| compound | symmetry | case | theory | remark | result |
|---|---|---|---|---|---|
| Zn_4 on TiN(111):O, with O in all sites of the next N layer | - | most stable structure located, not reacted with the substrate | r²SCAN+rVV10 | this method missed its lab check; a larger cell may hold a lower, longer shape; an idealized termination | island binding energy per atom with respect to well-separated adatoms (> 0 if bound) 0.83 eV; energy required to detach a single atom from the cluster onto the bare surface as an isolated adatom 0.96 eV; energy per atom relative to the bulk metal 0.69 eV; per-atom atomization energy of the supported cluster, to free atoms and the bare surface 0.99 eV; reaction energy for dissociation into adsorbed fragments of 2 and 2 atoms 1.03 eV |
| near-interface hydrogen interstitial in Al2O3/4H-SiC(0001) | - | 2.5 Å into the 4H-SiC from interface 2, the C face, (000-1), of 4H-SiC against Al2O3, bonded to 1 C + 1 Si at charge +1, bonded to 1 C at charge -1 | TASK | one site in one model; the same calculation in HSE06 missed its lab check | (+1/-1) charge transition level above the VBM of 4H-SiC 1.70 eV |
| N2H4 adsorbed on Cl-terminated Si(111), with one Cl on each top Si atom | - | intact molecule, surface coverage 0.87 nm^-2 | r²SCAN+rVV10 | - | shortest adsorbate-surface H(ads)···Cl(surf) contact (non-bonded) 2.81 Å; maximum change in N–H bond length upon adsorption 0.002 Å; largest Δr(N–N) upon adsorption -0.001 Å |
| freestanding (010)-oriented nonpolar Pbcn ZrO2 thin film with a thickness of 8 cation layers | - | 5.0 x 5.6 x 5.2 Å reference cell for hkl, uncovered surfaces | r²SCAN+rVV10 | not checked against measurements; the Pbcn crystal isn't quite a minimum; it may have no barrier to the lower form; only metastable; the k-mesh can miss a band edge | mean ionization potential (IP) of the top and bottom surfaces 4.51 eV; average electron affinity (EA) of the top and bottom surfaces 1.33 eV; theoretical band gap (counting any surface states) 3.19 eV |
| H_int in a-InGaSnZnO, In:Ga:Sn:Zn = 2:1:1:2 | - | site mean, EF set to the CBM, μ = ½E(H2) | HSE06 | a learned potential made the glass; not checked against measurements | energy of formation for charge state +1 -0.90 eV; formation energy in charge state -1 (hydride configurations only for charge -1) 1.28 eV |
| wurtzite aluminum nitride | - | oxygen–boron complex (O_N–B_Al), charge 0, Cs symmetry, local vibrational mode: the only one, mostly of atoms other than the defect's B and O, in a phonon gap | r2SCAN | its lab check passed, but had no case like this | mode frequency (harmonic) 595 1/cm; harmonic LVM frequency for ¹⁰B instead of ¹¹B at the defect B site 596 1/cm |
| surface-hydroxylated α-Al2O3(0001) with bridge-bonded OH at an areal density of 15.3 nm⁻² | - | band of the bend of CH bonded to two C (the 7th highest in wavenumber of 9 such; one mode per cell) at the reacting site after the step O-H* + SiPh(OMe)3 → O-SiPh(OMe)2* + MeOH, in-plane cell area of 1.4 nm² | PBEsol | not checked against measurements; the product may have lower forms | IR band intensity per simulation cell (electric field along the surface normal) 0.5 km/mol |
| I/Nb(110) with 6.5 I atoms nm⁻² adsorbed on the originally clean surface | - | reaction I(g) → I(surface), surface area of 0.92 nm² per cell | rev-vdW-DF2//r²SCAN+rVV10 | r2SCAN+rVV10 missed its lab check | average reaction energy from zero to this coverage -3.77 eV |
| O vacancy near the interface of SiO2 on a Si0.5Ge0.5(001) layer strained to the Si lattice | - | layer: amorphous SiO2, distance from interface 1: 0.4 Å, bonded atoms: 2 Si | HSE06 | one site in one model; shallow levels aren't counted | stable charge state q for EF anywhere in the Si0.5Ge0.5 band gap 0.00 e |
| N2H4 adsorbed on Mo(321) in the presence of 1.2 preadsorbed ethylbenzene molecules per nm² | - | 1.67 nm² cell, PhEt: ethylbenzene | RPBE//rev-vdW-DF2 | the same calculation in rev-vdW-DF2 missed its lab check on clean surfaces | binding energy to the surface (negative if bound) -0.81 eV |
| silicon carbodiimide nitride (Si2CN4) | Aea2, no. 41 | argon in an interstitial position (Ar_i) | r²SCAN with HSE06 band edges | the carriers may be the host's own; a lower state may be missing | maximum stable charge state 0.00 e |
| non-crystalline Ni48Al12N40 | - | melt-and-quench model, FM starting guess for the moments | LDA on PBEsol geometries | some light atoms bonded to each other; partly a metal with trapped N2 molecules; its elements have begun to separate, so it may depend on the cell's size; not fully relaxed; a learned potential made the glass | DOS at the Fermi level 0.55 states/(eV atom) |
| a-InGaZnO4 model prepared by cooling at 270 K/ps | - | O atom (neighbours Ga at 1.85 Å (which has 4 O), Zn at 2.23 Å (5 O), In at 2.23 Å (3 O), In at 2.25 Å (5 O); 4.51 Å from the defect) at an O vacancy holding one H (charge 0; as H on metal; the missing O was bonded to 1 In and 3 Zn; nearest metals Zn at 1.9 Å, Zn at 2.1 Å, Zn at 2.3 Å, In at 2.5 Å and Ga at 3.7 Å) | HSE06 on r²SCAN geometries | not checked against measurements; a learned potential made the glass; the structure isn't a minimum in HSE06; this form is never the stable one in HSE06 | isotropic ¹⁷O hyperfine constant a_iso -108 MHz; smallest-magnitude principal component of the oxygen-17 hyperfine interaction -92.0 MHz; ¹⁷O hyperfine coupling Ayy (intermediate-magnitude principal value) -93.0 MHz; principal ¹⁷O HFCC (largest in magnitude) -137 MHz |
| unsaturated Ga bond with As_2O back-bonds near the interface of Al2O3 on cation-terminated In0.5Ga0.5As(001) | - | 0.5 Å into the In0.5Ga0.5As from interface 1, the upper cation-terminated (001) face of In0.5Ga0.5As against Al2O3, total charge 0, reaction: Ga• + HF → Ga-F + H | r²SCAN+rVV10 | one path at one site in one model; the released atom ends up bonded, not free; an end point may not be fully relaxed; more than one step, with one saddle converged; not checked against measurements | energy of the transition state with respect to the neutral dangling bond plus free HF 0.03 eV |
| amorphous Si2N2O with 1.7 NH2, 3.4 OH and 3.4 NH per nm² | - | band of the bend of OH bonded to Si (mixed with the rock of NH2 bonded to Si; antisymmetric Si-N stretch of NH bonded to two Si; the 3rd highest in wavenumber of 3 such; one mode per cell), 1.2 nm² cell | rev-vdW-DF2 | not checked against measurements; one small patch, and a learned potential made the glass | IR band intensity per simulation cell (electric field along the surface normal) 0.4 km/mol |
| β-Ga2O3(100) slab in vacuum (6 cation layers, bulk space group C2/m) | - | indexed on a 12.2 × 3.0 × 5.8 Å cell, 2×1 cell, bare, doped with 1 Si for Ga and 1 N for O per 35 Å² cell, dopants in the second cation layer | LDA on r²SCAN+rVV10 geometries | not checked against measurements | solution energy (taking up α-cristobalite and NH3 and giving off β-Ga2O3 and H2O) 1.897 eV per Si; vacuum-level step change ΔΔE_vac (doped minus undoped, dopant side minus opposite side) -0.64 eV |
| N2H4 adsorbed on a free monolayer of WS2 | - | coverage 0.72 per nm², intact | r²SCAN+rVV10 | - | net QTAIM charge of the adsorbate 0.02 e; vacuum level shift upon adsorption -0.22 eV |
| amorphous oxide of In and Zn in the atomic ratio 1:2 | - | Zn atom (bonded to 4 O; 3.72 Å from the defect) at interstitial H (charge -1; as H on metal; nearest metals Zn at 1.6 Å, Zn at 1.9 Å, In at 2.2 Å, Zn at 3.0 Å and In at 3.4 Å) | HSE06 on r²SCAN geometries | such values missed their lab check; a learned potential made the glass; usually not the lowest form at this charge | ⁶⁷Zn NMR quadrupolar coupling parameter C_Q 22.3 MHz |
| tungsten interstitial in amorphous SiO2 | - | charge state q = +2, electron chemical potential at midgap, average over the cells' most stable sites | HSE06 on r²SCAN geometries | not checked against measurements; a learned potential made the glass | dissolution energy with respect to a free W atom -1.32 eV |
| zinc-blende GeSi | F-43m, no. 216 | platinum in an interstitial position (Pt_i), modeled as ordered, uncharged defect | PBEsol | from a small supercell, whose images affect the defect strongly | interatomic separation r(Pt-Si) for the 3 Si atoms closest to Pt 2.39 Å; interatomic separation r(Pt-Ge) for the 3 Ge atoms closest to Pt 2.53 Å |
| Ge vacancy near the interface of coherently strained Si0.5Ge0.5 on a Si(001) substrate | - | 7.7 Å deep in Si0.5Ge0.5 from interface 1, site coordinated by 3 Ge and 1 Si | HSE06 | one site in one model; a nearby site is lower; a lower state of another sort isn't counted; this method missed its lab check | ε(0/-1) − E_VBM, Si0.5Ge0.5 0.28 eV; (0/-1) charge transition level below the CBM of Si0.5Ge0.5 0.45 eV; 0/-1 CTL with respect to the VBM of Si 0.80 eV; E_CBM(Si) − ε(0/-1) 0.33 eV |
| non-crystalline Ga2O3 | - | O atom (bonded to 3 Ga; 3.05 Å from the defect) at interstitial H (charge -1; as H on metal; nearest metals Ga at 1.5 Å, Ga at 2.6 Å, Ga at 3.4 Å, Ga at 3.4 Å and Ga at 3.5 Å) | r2SCAN | such values missed their lab check; a learned potential made the glass; usually not the lowest form at this charge | ¹⁷O quadrupolar coupling constant C_Q -5.07 MHz; EFG asymmetry parameter η 0.85 |
| the gas-phase ligand exchange AlF3 + BBr3 → AlBrF2 + BBr2F | - | - | ωB97M-V//ωB97X-D3(BJ) | not checked against measurements | ΔrH(298 K) -47.9 kJ/mol; molar Gibbs energy change on reaction at 100 °C and a pressure of 1 bar -55.2 kJ/mol; molar Gibbs energy change on reaction at 200 °C and a pressure of 1 bar -57.2 kJ/mol; molar Gibbs energy change on reaction at 300 °C and a pressure of 1 bar -59.2 kJ/mol; molar Gibbs energy change on reaction at 400 °C and a pressure of 1 bar -61.1 kJ/mol |
| O-deficient site (V_O) with added F close to the a-SiO2/a-InGaZnO4 interface | - | 2.2 Å into the a-InGaZnO4 from interface 2 | r2SCAN | one site in one model; the defect moves or rebonds away from this site; an unsure charge correction; a lower structure may be missing; not checked against measurements | Eb(F) referenced to F interstitial 5.1 Å inside a-InGaZnO4, bound > 0, EF = EV of a-InGaZnO4 1.63 eV |